Task: estimate the PBE result for Al2InGa2P5 (Imm2).
Answer: harmonic average of the effective mass of holes over crystal directions 0.255 m₀, Voigt–Reuss–Hill shear modulus 44.26 GPa, Young's modulus (Voigt–Reuss–Hill average) 111.0 GPa, maximum zone-centre vibrational frequency of the computational cell 446.0 cm^-1 and ΔH$_{mix}$ relative to In$_3$Ga$_2$P$_5$ (I-4m2) and Al$_3$Ga$_2$P$_5$ (I-4m2) 5.703 meV per atom